First-principles data

| compound | space group | theory | result |
|---|---|---|---|
| LiTaNb2O8 | P-1, no. 2 | r2SCAN+rVV10 | energy of mixing from LiNb3O8 and LiTa3O8 in the P21/c structure -0.149 meV/atom |
| VSn2 | P6422, no. 181 | v2-sregTM | net moment 0.3 μB/atom |